Simulation summary

Formula	Case	Method	Remark	Energy of the heaped or upright form less the flat-lying form [eV]
a 6-atom Ag cluster on Si(111), with one H on each top Si atom	unreacted with the surface	r2SCAN+rVV10	this method missed its lab check; a larger cell may hold a lower, longer shape; rests on an intact structure that is metastable against reacting with the surface	-0.09
cluster of 3 Ti atoms on TiN(111) where the next N layer is replaced in full by O	unreacted with the surface	r2SCAN+rVV10	this method missed its lab check; its magnetic state differs between methods; an idealized termination	1.94
Nb ad-cluster of 5 atoms on Ru(0001)	unreacted with the surface	r2SCAN+rVV10	this method missed its lab check	1.70
Ag5 cluster adsorbed on graphene	unreacted with the surface	r2SCAN+rVV10	this method missed its lab check; the program warned about an electronic state	0.06
supported Ni_6 cluster on bare θ-TaN(0001), Ta-terminated	unreacted with the surface	PBEsol	the same calculation in r2SCAN+rVV10 missed its lab check	2.07
Au ad-cluster of 5 atoms on Cu(100)	unreacted with the surface	r2SCAN+rVV10	this method missed its lab check; a larger cell may hold a lower, longer shape	1.04
a 6-atom Cu cluster on α-cristobalite SiO2(101) with 4.9 F per nm²	unreacted with the surface	PBEsol	the same calculation in r2SCAN+rVV10 missed its lab check	-0.21
5-atom Cu cluster adsorbed on H-passivated Ge(100)-2×1, one H bonded to every dimer atom	unreacted with the surface	rev-vdW-DF2	the same calculation in r2SCAN+rVV10 missed its lab check; rests on an intact structure that is metastable against reacting with the surface	-0.07
a 4-atom Sn cluster on bare GaN(10-10)	unreacted with the surface	PBEsol	the same calculation in r2SCAN+rVV10 missed its lab check	1.20
a 4-atom Au cluster on bare ZrN(100)	unreacted with the surface	PBEsol	the same calculation in r2SCAN+rVV10 missed its lab check	0.81
Rh_3 supported on β-Si3N4 (10-10) with 4.5 NH2 per nm² and 4.5 NH per nm²	unreacted with the surface	PBEsol	the same calculation in r2SCAN+rVV10 missed its lab check; may include a change of the surface itself; the flat form isn't level	0.29
Ag_6 cluster on 1L-MoS2	unreacted with the surface	RPA@PBEsol//r2SCAN+rVV10	the flat form isn't level; not checked against measurements; its convergence wasn't tested	-0.24